DFT results

| crystal | space group | functional | result |
|---|---|---|---|
| hexagonal CaScIn | P63/mmc | r2SCAN | density of states at the Fermi level 0.16 per eV per atom |
| tetragonal BaAu4Al8Si | I4/mmm | r2SCAN | ρλ figure of merit along the worst transport axis 67.4 ×10⁻¹⁶ Ω m² |
| RbVS3 | Cmc21 | r2SCAN+rVV10 | modulus of the vanadium nuclear quadrupole coupling e²Qq/h 3.18 MHz; highest V NQR frequency 0.664 MHz |
| tetragonal IrGaAl4 | I41/amd | r2SCAN | average volume of iridium atoms by Bader partitioning 40.8 Å3; average volume of gallium atoms by Bader partitioning 30.7 Å3; average volume of aluminum atoms by Bader partitioning 8.3 Å3 |
| tetragonal HfNbFe2 | P4/mmm | r2SCAN | average volume of hafnium atoms by Bader partitioning 14.1 Å3; average volume of niobium atoms by Bader partitioning 14.6 Å3; average volume of iron atoms by Bader partitioning 15.7 Å3 |
| Na2CuF5 | Imm2 | r2SCAN | energy separation to the next valence band of the same spin 0.67 eV |
| hexagonal CaNi2Sn | P63/mmc | r2SCAN | average volume of calcium atoms by Bader partitioning 15.0 Å3; average volume of nickel atoms by Bader partitioning 18.6 Å3; average volume of tin atoms by Bader partitioning 26.6 Å3 |
| orthorhombic HgZnI2 | Cmme | r2SCAN+rVV10 shifted to the HSE06 gap | refractive index for 589 nm light polarised parallel to the a-axis 2.37; n (E ∥ b, λ = 589 nm) 2.32; refractive index for 589 nm light polarised parallel to the c-axis 2.31 |
| tetragonal La2Rh3PdGa4 | P-4m2 | r2SCAN | formation energy from the elements -0.9 eV/atom |
| SrIr6In6 | Immm | r2SCAN | ρλ figure of merit along the worst transport axis 26.6 ×10⁻¹⁶ Ω m² |
| Ce3UO8 | R-3m | HSE06 | largest unsigned sphere-projected magnetic moment among uranium sites 0.87 μB; largest unsigned sphere-projected magnetic moment among cerium sites 0.49 μB |
| ZnTiMo(PO4)3 | R3c | r2SCAN+U | electric field gradient Vzz at Zn -1.97 ×10²¹ V/m²; EFG asymmetry parameter η at the Zn site 0.00; modulus of the zinc nuclear quadrupole coupling e²Qq/h 5.80 MHz; highest Zn NQR frequency 1.74 MHz; electric field gradient Vzz at Ti 0.184 ×10²¹ V/m²; EFG asymmetry parameter η at the Ti site 0.00 |
| orthorhombic TmPtGe2 | Immm | r2SCAN | formation energy from the elements -0.9 eV/atom |
| NaBa3AuO6 | R-3c | r2SCAN | ratio of bulk modulus to shear modulus 1.99; P-wave velocity VP 4.73 km s⁻¹; transverse wave speed cT 2.59 km s⁻¹; average speed of sound 2.89 km s⁻¹; Debye temperature θD 340 K; κL,min 0.86 W m-1 K-1 |
| monoclinic NiPSe4 | C2/m | r2SCAN+rVV10 | density of states at the Fermi level 0.46 per eV per atom |
| monoclinic SrAlNbO5 | C2/c | r2SCAN | calculated volume deformation potential of the minimum direct band gap -2.60 eV; modulus of hydrostatic compression 119 GPa |